Calculated properties

Q: What does rev-vdW-DF2 give for GaAlO3 in Cm (uniaxially strained by +1.5% along [001])?
A: The CBM effective mass is 0.32 m₀.

Q: What does PBE give for Sc6InN7 in R-3m (remark: doubtful: the gap is so narrow that the bands may be inverted)?
A: The CBM effective mass is 0.33 m₀.

Task: estimate the LDA result for Bi2FeAlO6 in R3 ((0001) biaxial strain, ε∥ = +1.5%, ε⊥ = 0) (remark: doubtful).
Answer: CBM effective mass 4.13 m₀

Experiment gives Si3N4 (amorphous) an electron mass of 0.5 m_e (film, approximate value).
Q: What does GFN1-xTB (tight binding) give for β-Si3N4?
A: The CBM effective mass is 1.25 m₀.

Task: estimate the GFN1-xTB (tight binding) result for Si2CGe in I-42d ((001) biaxial strain, ε∥ = +2%, ε⊥ = 0).
Answer: CBM effective mass 0.33 m₀

Task: estimate the PBE result for ScGe2SbS5 in P3m1 (remark: doubtful).
Answer: CBM effective mass 0.77 m₀

Measurements on RbCl (Fm-3m) find an electron mass of 1.04 m_e (rock salt, polaron mass).
Task: estimate the PBEsol result for rock-salt RbCl.
Answer: CBM effective mass 0.42 m₀

Task: estimate the r2SCAN result for In2ScAl2N5 in R3m.
Answer: CBM effective mass 0.24 m₀

Q: What does PBE give for Ga2AlPAs2 in Pm (-2% equibiaxial strain in (001))?
A: The CBM effective mass is 0.17 m₀.

Task: estimate the PBE result for cubic KCaCl3.
Answer: CBM effective mass 0.46 m₀

Task: estimate the r2SCAN+rVV10 result for ZrHf2S4Se2 in P3m1 (-0.5% equibiaxial strain in (0001)).
Answer: CBM effective mass 0.53 m₀

Q: What does PW91 give for ordered Ge0.5Sn0.5O2 in Cmmm?
A: The CBM effective mass is 0.17 m₀.

Task: estimate the PBE+D3(BJ) result for KLaSn2O6 in P4/mmm (+2% uniaxial strain along [001]).
Answer: CBM effective mass 0.21 m₀

Q: What does PBEsol give for ZnGeTi2O6 in R3?
A: The CBM effective mass is 1.71 m₀.

Task: estimate the PBE result for Sc3InAl2N6 in Cm (-1.5% equibiaxial strain in (001)).
Answer: CBM effective mass 0.48 m₀

Q: What does PBE give for Pb3Ge3WO12 in R3 (remark: doubtful)?
A: The CBM effective mass is 2.65 m₀.

Task: estimate the PBE result for Cd3CoS4 in Amm2 (remark: doubtful).
Answer: CBM effective mass 2.73 m₀

Task: estimate the PBEsol result for TaNbO5 in P2/m (-1.5% biaxial strain in the (010) plane) (remark: doubtful).
Answer: CBM effective mass 0.61 m₀

Task: estimate the rev-vdW-DF2 result for InGaAlP3 in Cm (remark: doubtful).
Answer: CBM effective mass 0.12 m₀

Task: estimate the PBEsol result for InPO4 in I4_1/amd.
Answer: CBM effective mass 0.34 m₀

Task: estimate the PBE+rVV10L result for SrZrO2Br2 in P4mm.
Answer: CBM effective mass 0.97 m₀

Q: What does r2SCAN give for Cs2Cu2TiSe4 in P4_2/mcm (2 GPa)?
A: The CBM effective mass is 0.75 m₀.

Q: What does LDA give for KScTi2O6 in Amm2?
A: The CBM effective mass is 5.44 m₀.

Task: estimate the r2SCAN+D4 result for Mg5Zn2O7 in C2/m (+3% uniaxial strain along [010]).
Answer: CBM effective mass 0.33 m₀

Q: What does PBE+D3(BJ) give for ZrTiN2Cl2 in Pmm2 (remark: doubtful)?
A: The CBM effective mass is 0.48 m₀.

Task: estimate the r2SCAN result for SrCaZr2O6 in P4/mmm.
Answer: CBM effective mass 0.52 m₀

Task: estimate the PBE result for HfSnTe2Se2 in C2 (uniaxially strained by +1.5% along [100]).
Answer: CBM effective mass 0.59 m₀

Q: What does LDA give for Pb4SSeTe2 in C2/m (-0.75% uniaxial strain along [100]) (remark: doubtful)?
A: The CBM effective mass is 0.11 m₀.

Task: estimate the r2SCAN result for ZrSiO4 in Ima2 (3 GPa).
Answer: CBM effective mass 0.73 m₀

Q: What does WC give for BaAg2SnS4 in I222 (+1% equibiaxial strain in (001))?
A: The CBM effective mass is 0.29 m₀.

Task: estimate the PBEsol result for TlPO3 in P-42_1c (uniaxially strained by -0.5% along [001]).
Answer: CBM effective mass 0.57 m₀

Q: What does rVV10 give for SnGe7SSe7 in Pm (uniaxially strained by -0.75% along [001]) (remark: doubtful)?
A: The CBM effective mass is 0.41 m₀.